transition-state theory on rev-vdW-DF2//r2SCAN+rVV10 predicts that dicobalt hexacarbonyl tert-butylacetylene adsorbed on a full inhibitor layer of aniline (bound by aniline → C6H6N* + ½ H2; 5.4 per nm²), less one molecule per cell, on clean (111) facet of Cu (cell footprint 1.48 nm²) (remark: not checked against measurements; with estimated vibrations) has an Arrhenius activation energy E<sub>a</sub>,des for desorption of the intact molecule, T = 250 °C of 0.62 eV, a log10 of the rate coefficient for molecular desorption in s⁻¹ at 150 °C of 11.5 and a log10 of the rate coefficient for molecular desorption in s⁻¹ at 250 °C of 12.9.

r2SCAN+rVV10 predicts that the reaction [C6H6N]* + HfCl4 → Cl* + [C6H6N]HfCl3 at a full inhibitor layer of aniline (bound by aniline + OH* → C6H6N* + H2O; 3.3 per nm²), less one molecule per cell, on hydroxylated hexagonal La2O3(0001), with 10.0 OH per nm² (1.20 nm² cell) (remark: not checked against measurements; from a constrained structure, not a true saddle; the constraint may raise the top; the products lie above the transition state; the slab has a lower form; the surface has many forms, and lower ones may exist) has an E<sub>TS</sub> − E(separated reactants) of -1.18 eV.

optB88-vdW//r2SCAN+rVV10 gives the reaction [C4H12NSi]* + Ru(tmm)(CO)3 → [C4H12NSi]Ru(tmm)(CO)2* + CO (Ru(tmm)(CO)3 = tricarbonyl(trimethylenemethane)ruthenium) at a full inhibitor layer of bis(dimethylamino)dimethylsilane (bound by SiMe2(NMe2)2 + H* → SiC4H12N* + C2H7N; 2.0 per nm²), less one molecule per cell, on model native oxide of Mo: a-MoO<sub>3</sub>, 4.1 OH nm⁻² (cell footprint 1.46 nm²) (remark: not checked against measurements; from a constrained structure, not a true saddle; its electronic state is in doubt; one patch of a glass that a learned potential made) an E<sub>TS</sub> − E(separated reactants) of 0.69 eV and an activation barrier relative to the adsorbed state of 1.84 eV.

transition-state theory on optB88-vdW//r2SCAN+rVV10 (no better than guessing on published processes) gives the initial uptake of tetrakis(ethylmethylamido)hafnium with no inhibitor on bare cubic TaN(100), distorted versus amorphous SiO2 with 4.1 OH per nm² (gas-phase precursor at a pressure of 10 Pa) (remark: r2SCAN+rVV10 missed its lab check on sticking probabilities; first steps on ideal surfaces, not a film's selectivity; one patch of a glass that a learned potential made; the slab has a lower form; this approach missed its lab check on selectivity; uptake on SiO2 may be too high; uptake on TaN(100) may be too high) a log10 of the uptake rate ratio, TaN(100) versus SiO<sub>2</sub>, 150 °C of 0.0, a log10 of the uptake rate ratio, TaN(100) versus SiO<sub>2</sub>, 250 °C of 0.0 and a log10 of the uptake rate ratio, TaN(100) versus SiO<sub>2</sub>, 350 °C of 0.0.

transition-state theory on r2SCAN+rVV10 predicts that bis(ethylcyclopentadienyl)ruthenium adsorbed on a full inhibitor layer of butanethiol (bound by BuSH → C4H9S* + ½ H2; 5.3 per nm²) on W(110), with half a layer of O in threefold hollows (2×1) (1.70 nm² cell) (remark: not checked against measurements; with estimated vibrations) has an Arrhenius activation energy E<sub>a</sub>,des for desorption of the intact molecule, T = 250 °C of 0.54 eV, a log10 of the desorption prefactor of the molecularly adsorbed species in s⁻¹ at 250 °C of 18.2, a log10 of the rate coefficient for molecular desorption in s⁻¹ at 150 °C of 11.8 and a log10 of the rate coefficient for molecular desorption in s⁻¹ at 250 °C of 13.0.

r2SCAN+rVV10 predicts that MoCl5 adsorbed on a full inhibitor layer of phenol (bound by phenol → C6H5O* + ½ H2; 5.6 per nm²) on bare TiN(100) slab (cell footprint 1.78 nm²) (remark: not checked against measurements; its electronic state is in doubt; the adsorbed precursor is ionized, so this holds only at about one per cell) has an E<sub>ads</sub> of the molecule (negative = bound) of -1.31 eV.

transition-state theory on optB88-vdW//r2SCAN+rVV10 predicts that the reaction Ru(tmm)(CO)3 → Ru(tmm)(CO)2* + CO* (Ru(tmm)(CO)3 = tricarbonyl(trimethylenemethane)ruthenium) at a full inhibitor layer of benzoic acid (bound by PhCOOH → C7H5O2* + ½ H2; 1.9 per nm²), less one molecule per cell, on clean (0001) facet of Ru (1.57 nm² supercell, gas pressure 10 Pa) (remark: not checked against measurements; from a constrained structure, not a true saddle; with estimated vibrations) has an E<sub>a</sub>(from adsorbed state, 250 °C) in the Arrhenius rate law of 0.12 eV, a lg(k/s⁻¹) for the reaction starting from the adsorbed state, 250 °C of 11.9, a log10 of the reverse rate constant in s⁻¹ at 250 °C of 9.2 and a log10 of forward reaction events per site per second at 250 °C, disregarding the reverse reaction of 4.2.

HSE06-D3(BJ)//r2SCAN+rVV10 predicts that the reaction C6H11O* + H2O → C6H12O + OH* at a full inhibitor layer of 3-hexyne (bound by hexyne + H* → C6H11*; 2.8 per nm²) on wurtzite CoO(0001) with 5.7 bridging OH per nm² (a model of cobalt's native oxide) (1.40 nm² cell) (remark: r2SCAN+rVV10 missed its lab check on layers' densities and losses) has a final-state energy with products adsorbed, relative to reactants at infinite separation of 0.18 eV, an energy of the separated products relative to the separated reactants of 0.66 eV and a ΔE<sub>des</sub> (gaseous product) of 0.48 eV.

transition-state theory on optB88-vdW//r2SCAN+rVV10 gives the reaction C4H9S* → C4H8 + SH* at a full inhibitor layer of butanethiol (bound by BuSH → C4H9S* + ½ H2; 5.7 per nm²) on clean (111) facet of Ir (cell footprint 1.59 nm²) (remark: r2SCAN+rVV10 missed its lab check on layers' densities and losses; with estimated vibrations) a base-10 logarithm of the product desorption rate constant in s⁻¹ at 250 °C of 11.7.

ωB97M-V//r2SCAN+rVV10 predicts that the reaction O-H* + MoO2Cl2 → O-MoO2Cl* + HCl at a full inhibitor layer of (dimethylamino)trimethylsilane (bound by SiMe3(NMe2) + H* → SiC3H9* + C2H7N; 3.1 per nm²) on hydroxylated monoclinic HfO<sub>2</sub>(-111) surface with 2.3 terminal and 2.3 bridging OH groups per nm² (cell footprint 1.31 nm²) (remark: not checked against measurements) has an energy of the separated products relative to the separated reactants of 1.39 eV.

rev-vdW-DF2//r2SCAN+rVV10 gives the reaction N-H* + Hf(OtBu)4 → N-Hf(OtBu)3* + tBuOH (Hf(OtBu)4 = tetrakis(tert-butoxo)hafnium) on NH<sub>2</sub>/OH/NH-terminated amorphous Si<sub>2</sub>N<sub>2</sub>O (1.7, 3.4 and 3.4 groups/nm², respectively) (cell footprint 1.18 nm²) (remark: r2SCAN+rVV10 missed its lab check on barriers; crowded by its periodic images; its edge-sharing tetrahedra may be unusually reactive; one patch of a glass that a learned potential made; the slab has a lower form) an E<sub>TS</sub> − E(separated reactants) of -0.39 eV.

r2SCAN+rVV10 gives tricarbonyl(trimethylenemethane)ruthenium adsorbed on bare WC(0001), ending in W (0.88 nm² cell) (remark: not checked against measurements; the adsorbed molecule has a nearly broken bond) an E<sub>ads</sub> of the molecule (negative = bound) of -6.31 eV.

rev-vdW-DF2//r2SCAN+rVV10 predicts that the reaction N-H* + Si(nPr)(OMe)3 → N-Si(nPr)(OMe)2* + MeOH (Si(nPr)(OMe)3 = trimethoxy(propyl)silane) on AlN(0001) with θ(NH<sub>2</sub>) = 0.75 and θ(NH<sub>3</sub>) = 0.25 per top-layer Al atom (cell footprint 1.00 nm²) (remark: r2SCAN+rVV10 missed its lab check on barriers; a higher saddle may lie on the way; an unconfirmed saddle; the polar slab has an unscreened field) has an activation barrier relative to the adsorbed state of 2.01 eV and an E<sub>TS</sub> − E(separated reactants) of 1.29 eV.

transition-state theory on rev-vdW-DF2//r2SCAN+rVV10 gives the reaction O-[C3H9Si]* + Ir(MeCp)(chd) → O-Ir(chd)* + [C3H9Si]MeCp (Ir(MeCp)(chd) = (1,3-cyclohexadiene)(methylcyclopentadienyl)iridium) at a full inhibitor layer of (dimethylamino)trimethylsilane (bound by SiMe3(NMe2) + H* → SiC3H9* + C2H7N; 0.7 per nm²) on methylated amorphous SiO<sub>2</sub> with 2.8 Si-CH<sub>3</sub>/nm² and 1.4 OH/nm² (model of SiOCH) (1.45 nm² supercell, gas pressure 10 Pa) (remark: not checked against measurements; a higher saddle may lie on the way; one patch of a glass that a learned potential made; the slab may have a lower form; with estimated vibrations) a log10 of the net turnover frequency in s⁻¹ at 150 °C, neglecting competing reactions of -33.7, a log10 of the net turnover frequency in s⁻¹ at 250 °C, neglecting competing reactions of -27.5 and a log10 of the net turnover frequency in s⁻¹ at 350 °C, neglecting competing reactions of -23.3.

optB88-vdW//r2SCAN+rVV10 predicts that the reaction N-H* + RuCp2 → N-Ru(C5H5)* + CpH (RuCp2 = bis(cyclopentadienyl)ruthenium) on amorphous Si<sub>3</sub>N<sub>4</sub> slab terminated by F (4.3 per nm²) and NH (4.3 per nm²) (cell footprint 1.16 nm²) (remark: not checked against measurements; its edge-sharing tetrahedra may be unusually reactive; one patch of a glass that a learned potential made; the slab has a lower form) has a final-state energy with products adsorbed, relative to reactants at infinite separation of 0.50 eV, an energy of the separated products relative to the separated reactants of 2.27 eV and a ΔE<sub>des</sub> (gaseous product) of 1.77 eV.

r2SCAN+rVV10 gives the reaction C8H11O2Si* + H2 → C8H12O2Si + H* at a full inhibitor layer of trimethoxy(phenyl)silane (bound by SiPh(OMe)3 + H* → SiC8H11O2* + CH4O; 1.8 per nm²) on a-Al<sub>2</sub>O<sub>3</sub> with an OH site density of 7.2 sites/nm² (cell footprint 1.11 nm²) (remark: this method missed its lab check on layers' densities and losses; a higher saddle may lie on the way; one patch of a glass that a learned potential made; the slab has a lower form) an activation barrier relative to the adsorbed state of 2.04 eV and an E<sub>TS</sub> − E(separated reactants) of 1.95 eV.